{"compound": "Y8ON", "space_group": "P-1", "system": "2 + 2 superlattice", "method": "DFT-r2SCAN", "volumetric mass density [g/cm^3]": 4.168, "nearest-neighbor distance averaged over all atoms [Å]": 2.190, "unit cell dimension a [Å]": 5.362, "cell parameter along the b axis [Å]": 6.431, "unit cell dimension c [Å]": 18.95, "average bond length from O to its 4 closest atoms [Å]": 2.195}
{"compound": "monoclinic Zn₂InGaP₂O₂", "space_group": "Pm", "system": "1/1 superlattice", "method": "DFT-r2SCAN", "volumetric mass density [g/cm^3]": 5.079, "nearest-neighbor distance averaged over all atoms [Å]": 2.139, "unit cell dimension a [Å]": 5.862, "cell parameter along the b axis [Å]": 3.762, "unit cell dimension c [Å]": 6.067, "β (conventional cell) [°]": 90.79}
{"compound": "trigonal TaNbPt₂Se₆Te₂", "space_group": "P3m1", "system": "1/1 superlattice", "method": "r²SCAN+D3(BJ)", "volumetric mass density [g/cm^3]": 8.263, "nearest-neighbor distance averaged over all atoms [Å]": 2.586, "unit cell dimension a [Å]": 3.652, "unit cell dimension c [Å]": 24.23, "average bond length from Ta to its 6 closest atoms [Å]": 2.703, "average bond length from Nb to its 6 closest atoms [Å]": 2.711}
{"compound": "tetragonal La₂Ni₂SnSiN₂", "space_group": "P4mm", "system": "1/1 superlattice", "method": "DFT-r2SCAN", "volumetric mass density [g/cm^3]": 7.096, "nearest-neighbor distance averaged over all atoms [Å]": 2.163, "unit cell dimension a [Å]": 3.847, "unit cell dimension c [Å]": 9.012, "nearest-neighbor distance averaged over Si atoms [Å]": 1.773, "nearest-neighbor distance averaged over Sn atoms [Å]": 2.188}
{"compound": "tetragonal MnCoFe₂", "space_group": "P4/mmm", "system": "2/2 superlattice", "method": "DFT-PBEsol", "volumetric mass density [g/cm^3]": 8.652, "nearest-neighbor distance averaged over all atoms [Å]": 2.410, "unit cell dimension a [Å]": 2.782, "unit cell dimension c [Å]": 11.18, "average bond length from Co to its 8 closest atoms [Å]": 2.419, "average bond length from Mn to its 8 closest atoms [Å]": 2.408}
{"compound": "hexagonal manganese diboride (MnB₂)", "space_group": "P6/mmm", "experiment": "density 5.3 g/cm³ (hexagonal, 298 K), a = 3.009, c = 3.037 Å (hexagonal)", "method": "DFT-PBEsol", "remark": "not the ground state", "volumetric mass density [g/cm^3]": 5.779, "nearest-neighbor distance averaged over all atoms [Å]": 1.890, "unit cell dimension a [Å]": 2.972, "unit cell dimension c [Å]": 2.875, "average bond length from Mn to its 12 closest atoms [Å]": 2.239}
{"compound": "hexagonal Ba₂Co₃Rh₃Pb₄", "space_group": "P6/mmm", "system": "1/1 superlattice", "method": "DFT-PBEsol", "volumetric mass density [g/cm^3]": 10.65, "nearest-neighbor distance averaged over all atoms [Å]": 2.767, "unit cell dimension a [Å]": 5.924, "unit cell dimension c [Å]": 8.151, "average bond length from Rh to its 8 closest atoms [Å]": 2.843, "average bond length from Co to its 8 closest atoms [Å]": 2.780}
{"compound": "monoclinic W₂Pt₂AlCu", "space_group": "P2₁/m", "system": "2/2 superlattice", "method": "DFT-r2SCAN", "volumetric mass density [g/cm^3]": 15.98, "nearest-neighbor distance averaged over all atoms [Å]": 2.641, "unit cell dimension a [Å]": 5.463, "cell parameter along the b axis [Å]": 2.747, "unit cell dimension c [Å]": 11.75, "β (conventional cell) [°]": 90.88}
{"compound": "NbWIr6", "space_group": "P-3m1", "system": "2 + 2 superlattice", "method": "DFT-r2SCAN", "volumetric mass density [g/cm^3]": 20.20, "nearest-neighbor distance averaged over all atoms [Å]": 2.709, "unit cell dimension a [Å]": 5.539, "unit cell dimension c [Å]": 8.848, "average bond length from W to its 12 closest atoms [Å]": 2.747, "average bond length from Nb to its 12 closest atoms [Å]": 2.761}
{"compound": "MoNi3Cu2Pd2", "space_group": "Pmm2", "system": "1 + 1 superlattice", "method": "DFT-r2SCAN", "volumetric mass density [g/cm^3]": 10.16, "nearest-neighbor distance averaged over all atoms [Å]": 2.533, "unit cell dimension a [Å]": 3.695, "cell parameter along the b axis [Å]": 3.727, "unit cell dimension c [Å]": 7.262, "average bond length from Cu to its 12 closest atoms [Å]": 2.583}
{"compound": "tetragonal Cs₂Cd₂SbBi", "space_group": "P4mm", "method": "DFT-r2SCAN", "volumetric mass density [g/cm^3]": 5.951, "nearest-neighbor distance averaged over all atoms [Å]": 3.290, "unit cell dimension a [Å]": 5.033, "unit cell dimension c [Å]": 9.049, "average bond length from Cs to its 9 closest atoms [Å]": 3.953}
{"compound": "monoclinic PNBrCl", "space_group": "Cm", "system": "1/1 superlattice", "method": "HSE06+D3", "volumetric mass density [g/cm^3]": 2.484, "nearest-neighbor distance averaged over all atoms [Å]": 1.824, "unit cell dimension a [Å]": 7.063, "cell parameter along the b axis [Å]": 12.36, "unit cell dimension c [Å]": 4.912, "β (conventional cell) [°]": 90.29}
{"compound": "monoclinic Ga₂TeSSe", "space_group": "Cc", "method": "DFT-HSE06", "volumetric mass density [g/cm^3]": 4.292, "nearest-neighbor distance averaged over all atoms [Å]": 2.390, "unit cell dimension a [Å]": 10.40, "cell parameter along the b axis [Å]": 9.915, "unit cell dimension c [Å]": 7.287, "β (conventional cell) [°]": 128.9}
{"compound": "orthorhombic PNBr₂", "space_group": "Cmc2₁", "experiment": "PNBr2 (Pnma): density 3.182 g/cm³ (single crystal, X-ray)", "method": "HSE06+D3", "volumetric mass density [g/cm^3]": 2.916, "nearest-neighbor distance averaged over all atoms [Å]": 1.871, "unit cell dimension a [Å]": 12.93, "cell parameter along the b axis [Å]": 7.346, "unit cell dimension c [Å]": 4.911, "nearest-neighbor distance averaged over Br atoms [Å]": 2.180}
{"compound": "cubic Ta₃Te", "space_group": "Pm3̄n", "method": "DFT-r2SCAN", "volumetric mass density [g/cm^3]": 15.20, "nearest-neighbor distance averaged over all atoms [Å]": 2.714, "unit cell dimension a [Å]": 5.272, "average bond length from Ta to its 14 closest atoms [Å]": 3.063}
{"compound": "monoclinic ZrTa₂NiSi₄", "space_group": "Pm", "method": "DFT-r2SCAN", "volumetric mass density [g/cm^3]": 8.294, "nearest-neighbor distance averaged over all atoms [Å]": 2.413, "unit cell dimension a [Å]": 4.902, "cell parameter along the b axis [Å]": 3.681, "unit cell dimension c [Å]": 7.028, "β (conventional cell) [°]": 99.85}
{"compound": "Au2Ga", "space_group": "I4/mmm", "method": "DFT-PBEsol", "volumetric mass density [g/cm^3]": 15.38, "nearest-neighbor distance averaged over all atoms [Å]": 2.775}
{"compound": "monoclinic NbAsP", "space_group": "P2/c", "system": "2/2 superlattice", "method": "DFT-r2SCAN", "volumetric mass density [g/cm^3]": 6.427, "nearest-neighbor distance averaged over all atoms [Å]": 2.523, "unit cell dimension a [Å]": 7.693, "cell parameter along the b axis [Å]": 6.720, "unit cell dimension c [Å]": 9.119, "β (conventional cell) [°]": 119.3}
{"compound": "HfGeO4", "space_group": "I41/amd", "method": "DFT-HSE06", "volumetric mass density [g/cm^3]": 7.605, "nearest-neighbor distance averaged over all atoms [Å]": 1.798, "unit cell dimension a [Å]": 6.645, "unit cell dimension c [Å]": 6.233, "average bond length from Ge to its 4 closest atoms [Å]": 1.737}
{"compound": "tetragonal MoW", "space_group": "P4/mmm", "system": "3/3 superlattice", "method": "DFT-r2SCAN", "volumetric mass density [g/cm^3]": 14.73, "nearest-neighbor distance averaged over all atoms [Å]": 2.735, "unit cell dimension a [Å]": 3.159, "unit cell dimension c [Å]": 9.483, "average bond length from W to its 8 closest atoms [Å]": 2.739, "average bond length from Mo to its 8 closest atoms [Å]": 2.733}
{"compound": "orthorhombic CoAlGe", "space_group": "Pnma", "method": "DFT-r2SCAN", "volumetric mass density [g/cm^3]": 6.187, "nearest-neighbor distance averaged over all atoms [Å]": 2.369, "unit cell dimension a [Å]": 7.739, "cell parameter along the b axis [Å]": 3.937, "unit cell dimension c [Å]": 5.587, "average bond length from Al to its 10 closest atoms [Å]": 2.638}
{"compound": "CdHgSeS", "space_group": "R-3m", "system": "2 + 2 superlattice", "method": "DFT-r2SCAN", "volumetric mass density [g/cm^3]": 7.989, "nearest-neighbor distance averaged over all atoms [Å]": 2.785, "unit cell dimension a [Å]": 3.960, "unit cell dimension c [Å]": 38.94, "average bond length from Se to its 6 closest atoms [Å]": 2.842, "average bond length from S to its 6 closest atoms [Å]": 2.766}
{"compound": "La2Y2Mg2AlGa", "space_group": "Pma2", "system": "2 + 2 superlattice", "method": "DFT-r2SCAN", "volumetric mass density [g/cm^3]": 4.578, "nearest-neighbor distance averaged over all atoms [Å]": 3.177, "unit cell dimension a [Å]": 5.307, "cell parameter along the b axis [Å]": 10.62, "unit cell dimension c [Å]": 7.736, "average bond length from Al to its 13 closest atoms [Å]": 3.400}
{"compound": "GdErB3C2", "space_group": "Amm2", "system": "1 + 1 superlattice", "method": "DFT-PBEsol", "volumetric mass density [g/cm^3]": 7.632, "nearest-neighbor distance averaged over all atoms [Å]": 1.768, "unit cell dimension a [Å]": 3.628, "cell parameter along the b axis [Å]": 3.353, "unit cell dimension c [Å]": 13.63, "average bond length from Gd to its 10 closest atoms [Å]": 2.633}
{"compound": "CuNiO2", "space_group": "P-4m2", "system": "2 + 2 superlattice", "method": "DFT-r2SCAN", "volumetric mass density [g/cm^3]": 6.296, "nearest-neighbor distance averaged over all atoms [Å]": 1.893, "unit cell dimension a [Å]": 2.833, "unit cell dimension c [Å]": 10.14, "average bond length from Cu to its 4 closest atoms [Å]": 1.927, "average bond length from Ni to its 4 closest atoms [Å]": 1.875}
{"compound": "rhombohedral BaCa₂Zn₂CdIn", "space_group": "R3m", "system": "1/1 superlattice", "method": "DFT-r2SCAN", "volumetric mass density [g/cm^3]": 4.559, "nearest-neighbor distance averaged over all atoms [Å]": 3.016, "unit cell dimension a [Å]": 4.788, "unit cell dimension c [Å]": 31.68, "average bond length from In to its 3 closest atoms [Å]": 2.764, "average bond length from Cd to its 3 closest atoms [Å]": 2.764}
{"compound": "rhombohedral Pb₂SeS", "space_group": "R3̄m", "system": "2/2 superlattice", "method": "DFT-r2SCAN", "volumetric mass density [g/cm^3]": 7.779, "nearest-neighbor distance averaged over all atoms [Å]": 3.028, "unit cell dimension a [Å]": 4.297, "unit cell dimension c [Å]": 42.09, "average bond length from S to its 6 closest atoms [Å]": 3.001, "average bond length from Se to its 6 closest atoms [Å]": 3.076}
{"compound": "monoclinic Nb₄Te₄SeS", "space_group": "Cm", "system": "1/1 superlattice", "method": "DFT-r2SCAN", "volumetric mass density [g/cm^3]": 7.125, "nearest-neighbor distance averaged over all atoms [Å]": 2.661, "unit cell dimension a [Å]": 15.05, "cell parameter along the b axis [Å]": 3.497, "unit cell dimension c [Å]": 10.36, "β (conventional cell) [°]": 121.9}
{"compound": "Au6CuPdIn2", "space_group": "P3m1", "system": "2 + 2 superlattice", "method": "DFT-r2SCAN", "volumetric mass density [g/cm^3]": 13.43, "nearest-neighbor distance averaged over all atoms [Å]": 2.687, "unit cell dimension a [Å]": 4.496, "unit cell dimension c [Å]": 22.34, "average bond length from Cu to its 11 closest atoms [Å]": 2.931, "average bond length from Pd to its 11 closest atoms [Å]": 2.978}
{"compound": "LaCuAuGaGe", "space_group": "Imm2", "system": "3 + 3 superlattice", "method": "DFT-r2SCAN", "volumetric mass density [g/cm^3]": 9.168, "nearest-neighbor distance averaged over all atoms [Å]": 2.682, "unit cell dimension a [Å]": 4.356, "cell parameter along the b axis [Å]": 4.356, "unit cell dimension c [Å]": 31.03, "average bond length from Ge to its 5 closest atoms [Å]": 2.550}
{"compound": "monoclinic Li₄CaPbP₂H₂", "space_group": "C2/m", "system": "2/2 superlattice", "method": "DFT-r2SCAN", "volumetric mass density [g/cm^3]": 3.606, "nearest-neighbor distance averaged over all atoms [Å]": 2.133, "unit cell dimension a [Å]": 10.77, "cell parameter along the b axis [Å]": 3.958, "unit cell dimension c [Å]": 14.65, "β (conventional cell) [°]": 91.05}
{"compound": "tetragonal Cs₄Cd₄P₂BiSb", "space_group": "P4mm", "system": "1/1 superlattice", "method": "DFT-r2SCAN", "volumetric mass density [g/cm^3]": 5.611, "nearest-neighbor distance averaged over all atoms [Å]": 3.133, "average bond length from Bi to its 4 closest atoms [Å]": 3.001, "average bond length from Sb to its 4 closest atoms [Å]": 2.943}